Calculated properties

We ran transition-state theory on r2SCAN+rVV10 (no better than guessing on published processes) on the initial uptake of HfCl4 after the inhibitor acetic acid (100 Pa; a layer with a one-molecule gap in each cell wherever it stays) on pristine Cu(111) against AlN(0001) whose top-layer Al atoms carry NH2 (75%) or NH3 (25%) (under 10 Pa of precursor) (remark: this method missed its lab check on sticking probabilities; first steps on ideal surfaces, not a film's selectivity; this approach missed its lab check on selectivity; uptake on Cu(111) is rough) and found that its log10 of the uptake rate ratio of Cu(111) to AlN at 150 °C is 0.0, its log10 of the uptake rate ratio of Cu(111) to AlN at 250 °C is 0.0 and its log10 of the uptake rate ratio of Cu(111) to AlN at 350 °C is 0.2.